First-principles data

Calculations on LiCuBr₂ [P4̄m2, tetragonal] ((001) biaxial strain, ε = -0.75%) with r2SCAN+D3(BJ) yield a cell volume per atom of 22 Å3/atom. Calculations on ScBN₂ [Cm, monoclinic] ((001) biaxial strain, ε = -2%) with CHGNet 0.3.0 (machine-learned potential) yield a cell volume per atom of 10 Å3/atom. With WC, we obtain for 211 MAX phase Ta₂AlC a DOS near E_F (about ±0.2 eV) of 0.343 states/eV per atom. Calculations on TiSiO₄ [Cmmm, orthorhombic] (under biaxial strain of +1.6% in the (001) plane, other dimensions fixed) with PBE yield an energy relative to the unstrained structure of 6.409 meV per atom and a mean in-plane stress σ_∥ (positive = tensile) of 7.041 GPa. With SevenNet-0 (machine-learned potential), we obtain for NaBaHfBiO₆ [P4/nmm, tetragonal] a highest Gamma-point phonon wavenumber of the calculated cell of 753.7 cm^-1 and a relative energy E_rel (reference: F4̄3m ordering) of -1.392 meV per atom. With r2SCAN, we obtain for CaPd₂As₂ [I4/mmm, tetragonal] a cell volume per atom of 19 Å3/atom. Calculations on ordered Mg₀.₅Zn₀.₅O [Cm, monoclinic] ((001) biaxial strain, ε = +0.75%) with rigid-ion Morse (force field) yield an energy relative to the unstrained structure of 0.628 meV per atom and a mean in-plane stress σ_∥ (positive = tensile) of 1.122 GPa. Calculations on a freestanding sheet of ordered Mg₀.₅Cd₀.₅Cl₂ (in-plane strain: +1.5%, biaxial) with r2SCAN+D3(BJ) yield a valence band maximum below the vacuum level of 8.3 eV.